First-principles data

triclinic FS₃SbSe₂ (space group P1, no. 1) was studied in rVV10, where its density equals 3.768 g/cm³, its mean distance to the nearest neighbour equals 2.162 Å, its lattice constant a equals 4.245 Å, its lattice constant b equals 4.821 Å, its lattice constant c equals 9.044 Å and its mean distance from the Sb site to its first shell of neighbours equals 2.069 Å.
rhombohedral lanthanum oxide (space group R3̄, no. 148) was studied in r2SCAN, where its density equals 5.754 g/cm³, its mean distance to the nearest neighbour equals 2.381 Å, its lattice constant a equals 6.266 Å, its lattice constant c equals 16.59 Å and its shortest distance from La to another atom equals 2.367 Å. As measured, La2O3 (P-3m1) has a density of 6.51 g/cm³ (theoretical full density).